First-principles data

According to CHGNet 0.3.0 (machine-learned potential), trisodium nitride in P6_3/mmc (remark: doubtful: the cell is unstable against strain in DFT) has an elastic constant C11 of 41.55 GPa, an elastic constant C12 of 58.03 GPa, an elastic constant C13 of 29.16 GPa, an elastic constant C33 of 91.65 GPa and an elastic constant C44 of 18.35 GPa.

According to PET-OMat-S (machine-learned potential), CuAsS2 in P-4m2 has an elastic constant C11 of 89.99 GPa, an elastic constant C12 of 81.12 GPa, an elastic constant C13 of 46.13 GPa, an elastic constant C33 of 37.42 GPa and an elastic constant C44 of -65.26 GPa.

At the PET-OMat-S (machine-learned potential) level, SbGaAlP3 in P3m1 shows an elastic constant C11 of 97.49 GPa, an elastic constant C12 of 42.03 GPa, an elastic constant C13 of 24.73 GPa, an elastic constant C33 of 88.13 GPa and an elastic constant C44 of -15.78 GPa.

According to PBE+D3(BJ), BiCuPCl in P3m1 (remark: doubtful: the cell is unstable against strain in DFT) has an elastic constant C11 of 88.03 GPa, an elastic constant C12 of 47.26 GPa, an elastic constant C13 of 37.81 GPa, an elastic constant C33 of 83.44 GPa and an elastic constant C44 of 6.53 GPa.

According to MACE-MPA-0 (machine-learned potential), Pd2RhFe in Fm-3m has an elastic constant C11 of 124.0 GPa, an elastic constant C12 of 203.1 GPa and an elastic constant C44 of 95.26 GPa.

At the LDA level, cobalt metal in I4/mmm (remark: doubtful: the cell is unstable against strain in DFT) shows an elastic constant C11 of 204.2 GPa, an elastic constant C12 of 342.6 GPa, an elastic constant C13 of 222.9 GPa, an elastic constant C33 of 342.6 GPa and an elastic constant C44 of 157.9 GPa.

At the SevenNet-0 (machine-learned potential) level, SnCu2Ag in F-43m shows an elastic constant C11 of 78.45 GPa, an elastic constant C12 of 112.7 GPa and an elastic constant C44 of 3.97 GPa.

At the MACE-MPA-0 (machine-learned potential) level, GdScO3 in P3m1 shows an elastic constant C11 of 222.0 GPa, an elastic constant C12 of 142.7 GPa, an elastic constant C13 of 92.61 GPa, an elastic constant C33 of 161.9 GPa and an elastic constant C44 of 70.04 GPa.